| compound | symmetry | system | theory | remark | magnetization M [μ_B/atom] |
|---|---|---|---|---|---|
| HfS2Se4V2 | No. 156 | - | LDA | - | 0.2 |
| Cl2O2ScV | No. 25 | - | r²SCAN+rVV10 | - | 0.3 |
| F6VZn | No. 166 | - | PBEsol | - | 0.1 |
| Ir3WO8 | Immm | - | HSE06 | - | 0.1 |
| AlNiRuTi | No. 216 | lattice parameters set to TiRuRhAl values | r²SCAN+SOC | - | 0.2 |
| Au4HfMn | No. 123 | under 4 GPa pressure | LDA | - | 0.7 |
| Mn2PtW | No. 123 | - | LDA | - | 0.4 |
| Al2B4CrMn3 | No. 8 | - | PBEsol | - | 0.0 |
| N4Sc3V | No. 65 | - | HSE06 | - | 0.2 |
| Co2MgTa | No. 123 | - | HISS | - | 0.6 |
| Mn3HgS2Te2 | P3m1 | - | optB88-vdW | not the ground state | 1.9 |
| Gd3OSc | No. 221 | under 1.5 GPa pressure | HISS | not the ground state | 5.0 |
| NbS8Ta2Ti | No. 25 | - | rVV10 | - | 0.1 |
| Cu2NiO4Sn | No. 10 | - | TM | - | 0.2 |
| CoO6P2 | No. 162 | - | EV93 | not the ground state | 0.3 |
| Ca2NiRuZn | No. 8 | - | PBEsol | - | 0.1 |